Computed values

r2SCAN+rVV10 run on beryllium aluminate (100) (Pnma) grown on calcium dialuminate (100) (C2/c) finished: work of separation (WoS) = 2.04 J/m^2, shortest interatomic distance across the interface = 1.78 angstrom, interface dipole = 0.995 eV
r2SCAN+rVV10 run on Fm-3m TiN(100) on R3m GeTe(11-20) (remark: this method failed a lab check: work of separation) finished: work of separation (WoS) = 0.887 J/m^2
r2SCAN+rVV10 run on zinc sulfide (110) (F-43m) grown on titanium dioxide (112) (I41/amd), coincidence cell 3 finished: work of separation (WoS) = 0.683 J/m^2, shortest interatomic distance across the interface = 2.04 angstrom, interface dipole = 0.362 eV
r2SCAN+rVV10 run on indium monoselenide (0001) (P63/mmc) grown on palladium thiophosphate (0001) (P-3m1) finished: work of separation (WoS) = 0.100 J/m^2, shortest interatomic distance across the interface = 3.68 angstrom, interface dipole = 0.0701 eV